Computed values

Formula & System & Functional & Remark & Result \\
\hline
clean (111) facet of Cu & reaction [C3H7O]* + HfCp(NMe2)3 → NMe2* + [C3H7O]Hf(C5H5)(NMe2)2 (HfCp(NMe2)3 = (cyclopentadienyl)tris(dimethylamido)hafnium) at a full inhibitor layer of isopropanol (bound by iPrOH → C3H7O* + ½ H2; 3.4 per nm²), less one molecule per cell,, 1.48 nm² slab cell, gas phase at 10 Pa & transition-state theory on r²SCAN+rVV10 & not checked against measurements; a lower path may exist; with estimated vibrations & log10 of the net rate per site in s⁻¹, ignoring competing reactions (150 °C) -12.3; log10 of the net rate per site in s⁻¹, ignoring competing reactions (250 °C) -11.0; log10 of the net rate per site in s⁻¹, ignoring competing reactions (350 °C) -10.1 \\
amorphous MoO3 with 4.1 OH per nm² (a model of molybdenum's native oxide) & reaction [C2H5O]* + Ru(tmm)(CO)3 → [C2H5O]Ru(tmm)(CO)2* + CO (Ru(tmm)(CO)3 = tricarbonyl(trimethylenemethane)ruthenium) at a full inhibitor layer of ethanol (bound by EtOH + OH* → C2H5O* + H2O; 3.4 per nm²), less one molecule per cell,, 1.46 nm² cell, gas at 10 Pa & transition-state theory on HSE06-D3(BJ)//r²SCAN+rVV10 & not checked against measurements; from a constrained structure, not a true saddle; one patch of a glass that a learned potential made; with estimated vibrations & log10 of the net rate per site in s⁻¹, ignoring competing reactions (150 °C) -17.8; log10 of the net rate per site in s⁻¹, ignoring competing reactions (250 °C) -14.5; log10 of the net rate per site in s⁻¹, ignoring competing reactions (350 °C) -12.2 \\
amorphous SiO$_{2}$ surface bearing 4.1 OH groups per nm² & reaction O-[C3H9Si]* + LaCp3 → O-La(C5H5)2* + [C3H9Si]C5H5 (LaCp3 = tris(cyclopentadienyl)lanthanum) at a full inhibitor layer of (dimethylamino)trimethylsilane (bound by SiMe3(NMe2) + H* → SiC3H9* + C2H7N; 2.8 per nm²), 1.45 nm² slab cell, gas phase at 10 Pa & transition-state theory on HSE06-D3(BJ)//r²SCAN+rVV10 & not checked against measurements; a higher saddle may lie on the way; from a constrained structure, not a true saddle; one patch of a glass that a learned potential made; the slab has a lower form; the true top may be higher; with estimated vibrations & log10 of the net rate per site in s⁻¹, ignoring competing reactions (150 °C) -22.2; log10 of the net rate per site in s⁻¹, ignoring competing reactions (250 °C) -18.3; log10 of the net rate per site in s⁻¹, ignoring competing reactions (350 °C) -15.6 \\
amorphous HfO2 with 6.7 OH per nm² & reaction [C5HF6O2]* + HfCl4 → Cl* + [C5HF6O2]HfCl3* at a full inhibitor layer of hexafluoroacetylacetone (enol) (bound by Hhfac + OH* → C5HO2F6* + H2O; 2.5 per nm²), less one molecule per cell,, 1.19 nm² cell, gas at 10 Pa & transition-state theory on rev-vdW-DF2//r²SCAN+rVV10 & not checked against measurements; a lower path may exist; from a constrained structure, not a true saddle; in the adsorbed product the ligand only bridges to the surface; one patch of a glass that a learned potential made; the product can fall back, so it assumes a further step that takes 1 s; the reference layer relaxed to a lower form; the top may be a constrained point on the way into the layer; the top of the way in, as none of the reaction's own was located; with estimated vibrations & log10 of the net rate per site in s⁻¹, ignoring competing reactions (150 °C) -3.7; log10 of the net rate per site in s⁻¹, ignoring competing reactions (250 °C) -5.5; log10 of the net rate per site in s⁻¹, ignoring competing reactions (350 °C) -6.8 \\
clean TiN(100) & reaction Ru(acac)2(CO)2 → C12H13O6Ru* + H* (by C-H scission, with the H going to the surface's N; Ru(acac)2(CO)2 = bis(acetylacetonato)dicarbonylruthenium) at a full inhibitor layer of butanethiol (bound by BuSH → C4H9S* + ½ H2; 5.6 per nm²), less one molecule per cell,, 1.78 nm² slab cell, gas phase at 10 Pa & transition-state theory on optB88-vdW//r²SCAN+rVV10 & not checked against measurements; from a constrained structure, not a true saddle; its electronic state is in doubt; the final products' energy is unknown; the reference layer relaxed to a lower form; with estimated vibrations & log10 of the net rate per site in s⁻¹, ignoring competing reactions (150 °C) -52.2; log10 of the net rate per site in s⁻¹, ignoring competing reactions (250 °C) -43.2; log10 of the net rate per site in s⁻¹, ignoring competing reactions (350 °C) -37.1 \\
clean (110) facet of W & reaction HfCpCl3 → C5H4Cl3Hf* + H* (by C-H scission; HfCpCl3 = trichloro(cyclopentadienyl)hafnium) at a full inhibitor layer of aniline (bound by aniline → C6H6N* + ½ H2; 2.7 per nm²), 1.48 nm² slab cell, gas phase at 10 Pa & transition-state theory on r²SCAN+rVV10 & not checked against measurements; assumes that the H is carried off; with estimated vibrations & log10 of the net rate per site in s⁻¹, ignoring competing reactions (150 °C) -9.9; log10 of the net rate per site in s⁻¹, ignoring competing reactions (250 °C) -8.4; log10 of the net rate per site in s⁻¹, ignoring competing reactions (350 °C) -7.3 \\
Ru(0001), with a quarter layer of O in hcp hollows (2×2) & reaction MoCl5 → MoCl4* + Cl* at a full inhibitor layer of aniline (bound by aniline → C6H6N* + ½ H2; 4.0 per nm²), 1.76 nm² cell, gas at 10 Pa & transition-state theory on rev-vdW-DF2//r²SCAN+rVV10 & not checked against measurements; each molecule is taken to wait as the bound ion; from a constrained structure, not a true saddle; the adsorbed precursor is ionized, so this holds only at about one per cell; the product can fall back, so it assumes a further step that takes 1 s; the top may be a constrained point on the way into the layer; with estimated vibrations & log10 of the net rate per site in s⁻¹, ignoring competing reactions (250 °C) -7.7; log10 of the net rate per site in s⁻¹, ignoring competing reactions (400 °C) -9.1; log10 of the net rate per site in s⁻¹, ignoring competing reactions (550 °C) -10.0 \\